First-principles data

When the complex formed by a Ge-on-Al substitution and a N monovacancy in 2H-aluminum nitride (charge +1, spin 1/2, about Cs symmetry, nucleus: N with 4 Al at 1.86 to 1.92 Å, 4.36 Å from the atom with the most spin, mean of 2 alike) is calculated with DD-PBE0 on HSE06 geometries, the isotropic ¹⁴N hfcc is 8.88 MHz, the axial part b of the ¹⁴N hyperfine interaction (A∥ = a_iso + 2b) is 1.26 MHz, the ¹⁴N NQCC is 0.37 MHz and the spin density integrated over the atom's Voronoi cell is 0.026 electrons. We ran PBEsol on HSE06 geometries on the complex formed by an O-on-N substitution and a B monovacancy in zinc blende boron nitride (charge -1, spin 1/2, about Cs symmetry, nucleus: N with 3 B at 1.51 to 1.52 Å, with the most spin) and found that its isotropic ¹⁴N hfcc is 34.0 MHz, its axial part b of the ¹⁴N hyperfine interaction (A∥ = a_iso + 2b) is 23.6 MHz, its ¹⁴N NQCC is 0.69 MHz and its spin density integrated over the atom's Voronoi cell is 0.446 electrons. When Li on Ga's site next to P on N's site in wurtzite GaN (space group P63mc) (charge -1, spin 1/2, about C3v symmetry, nucleus: N with 4 Ga at 1.95 to 1.96 Å, 3.4 Å from the atom with the most spin, mean of 3 alike) is calculated with r2SCAN on HSE06 geometries (remark: in a test radical the isotropic part was over 25% off the all-electron value), the isotropic ¹⁴N hfcc is 5.49 MHz and the axial part b of the ¹⁴N hyperfine interaction (A∥ = a_iso + 2b) is 1.85 MHz.